Q: What does DFT (PBE) give for a (010)-oriented film of Au1 Cu1 Sn2 (about 11 Å thick ({0001} on the underlying hexagonal axes), with Pb for the outermost Sn)?
A: The mean nearest-neighbour distance is 2.684 Å, the thickness between the outermost atoms is 10.79 Å and the first-neighbor distance from a substitutional site to the film's host atoms is 2.838 Å.

Q: What does GFN1-xTB (tight binding) give for trigonal Ga1 In5 P6 in P3m1, #156?
A: The polycrystalline shear modulus in the Voigt-Reuss-Hill approximation is 27.08 GPa, the Hill-averaged Young's modulus is 71.85 GPa, the elastic constant C11 is 107.8 GPa, the elastic constant C12 is 50.15 GPa, the elastic constant C13 is 46.12 GPa and the elastic constant C33 is 121.6 GPa.

Q: What does PW91 give for the (100) surface of CoNi2Si6 in Immm (7.6 Å film) (remark: doubtful: it includes the strain energy of another functional's geometry)?
A: The surface formation energy is 1.3 J/m².

Task: estimate the HSE06@PBE result for the (110) face of B3 AlP (3.9 Å film).
Answer: computed E_gap 3.1 eV
In the lab, bulk AlP (F-43m) shows a band gap of 2.45 eV (300 K, indirect).